Computed values

At the transition-state theory on HSE06-D3(BJ)//r²SCAN+rVV10 level, the ligand transfer F* + SiBr4 → Br* + SiFBr3, which hands Br to a top Sc atom (originally bonded to 5 F) on (100) ScF₃ at the fivefold site (A = 1.62 nm² per surface cell) (remark: r2SCAN+rVV10 missed its lab check on barriers) shows a log10 of the pseudo-first-order rate constant in s⁻¹ per free site, from the gas at 1 Torr and 250 °C of 4.0, a log10 of the pseudo-first-order rate constant in s⁻¹ per free site, from the gas at 1 Torr and 350 °C of 3.4, a lg(k/s⁻¹) at 150 °C, reactant already adsorbed of 8.6, a lg(k/s⁻¹) at 250 °C, reactant already adsorbed of 9.2 and a lg(k/s⁻¹) at 350 °C, reactant already adsorbed of 9.6.

According to r²SCAN ΔSCF on r²SCAN+rVV10 geometries, a C atom (bonded to 2 H, O and C; one of 4 alike) of intact adsorbed Si(OEt)4 on dried amorphous SiO2, with strained, exposed Si and 1.4 free OH per nm² (coverage 0.69 per nm²) (remark: not checked against measurements; one small patch, and a learned potential made the glass; the surface is metastable, as it has a lower form; at best metastable, as a reacted form is lower) has a ΔEB C 1s (ref. C bonded to 2 H, O and C in gaseous TEOS) of 0.39 eV, an initial-state part of the C 1s shift (relative to C bonded to 2 H, O and C in gaseous Si(OEt)4) of 1.29 eV and a final-state (screening) part of the C 1s shift (relative to C bonded to 2 H, O and C in gaseous Si(OEt)4) of -0.90 eV.

According to ωB97M-V/SMD//B3LYP-D4, the aqueous PAA + HF oxidation of the Ge–Si bond of GeH(SiH₃)(OH)–SiH₃, a SiGe cluster model (3 additional explicit water molecules, 1 M preassociated etchant, stepwise oxidation) (remark: this method missed its lab check; ωB97M-V's barriers for Ge and SiGe are far above those from measured etch rates) has a gas-phase electronic component of the free-energy barrier at 25 °C of 20.6 kJ mol⁻¹, a solvation part of ΔG_act (continuum model, T = 25 °C) of 0.4 kJ mol⁻¹, a vibrational zero-point term in the activation Gibbs energy at T = 25 °C of 3.7 kJ mol⁻¹, a ΔH_therm contribution to ΔG‡(25 °C) of -2.2 kJ mol⁻¹ and an entropic component of the activation free energy (−TΔS, 25 °C) of 58.5 kJ mol⁻¹.

At the rev-vdW-DF2//r²SCAN+rVV10 level, adsorption structure of CF₂ on bare, non-hydroxylated m-ZrO₂(001) (0.93 intact molecules per nm²) (remark: not checked against measurements; the surface is metastable, as it has a lower form; at best metastable, as a reacted form is lower in r2SCAN+rVV10; a bond of the surface opens) shows an E_slab+ads − E_slab − E_ads,free of -0.78 eV.